First-principles data

compound, case, theory, remark, result
homogeneous gas-phase silylation step InCl3 + SiHCl3 → In(SiCl3)Cl2 + HCl, -, r2SCAN-D4//ωB97X-D3(BJ), not checked against measurements, ΔH‡(298 K) relative to separated reactants on the singlet surface 125.4 kJ/mol
polar o-phase (Pca21) HfO2 (101) film with 8 layers of metal ions and vacuum on both sides, "polar axis along c, 1 × (O → 2 Cl) per face per 36 Å² cell, face polarity as cut", r2SCAN+rVV10, not checked against measurements, energy of the parent bulk crystal relative to the bulk monoclinic (P21/c) phase 44.8 meV per cation
splitting of chemisorbed SiH2I into adsorbed SiH2 and an iodine adatom on Si-terminated NbSi2(10-12), -, harmonic transition-state theory on r2SCAN+rVV10//rev-vdW-DF2, the same calculation in rev-vdW-DF2 missed its lab check on barriers; the saddle has no imaginary mode on a rigid slab, base-10 logarithm of the per-site reverse rate constant in s⁻¹ at 300 °C and unit coverages 7.2
dimerized Si(100)-(2×1) with one terminal Si-H bond per dimer atom, "etch step (*Si)2(*SiH)SiI + HI(g) → (*Si)2SiI2 + *SiH2 (HI breaking the Si-Si dimer bond), simulation cell of 1.18 nm²", HSE06-D3(BJ)//r2SCAN+rVV10, not checked against measurements, relative energy of the product (separated reactants = 0) -0.41 eV